formula	symmetry	method	electronic DOS in a window of about ±0.2 eV centered on the Fermi energy [states/eV per atom]
Al4NiMoRu2	P4mm, No. 99	BLYP+SOC	0.646
Zr4CN	Cmmm, No. 65	MN12-SX	0.421